Computed values

## SnVSe4 [#164]
PBE+D3(BJ) results
remark: without LO-TO splitting
maximum zone-center phonon frequency (no LO-TO splitting): 263 1/cm

## AlGa7P3As5 [#6], +1% biaxial strain in the (001) plane
PBEsol results
average electron effective mass: 0.07 m_e